Q: What does DD-PBE0 on HSE06 geometries give for zinc at a substitutional site adjacent to carbon at a substitutional site in elemental silicon-I (charge 0, spin 1, about C3v symmetry, nucleus: Si with 3 Si at 2.35 Å and 1 Zn at 2.55 Å, with the most spin, mean of 3 alike)?
A: The spin density integrated over the atom's Voronoi cell is 0.232 electrons.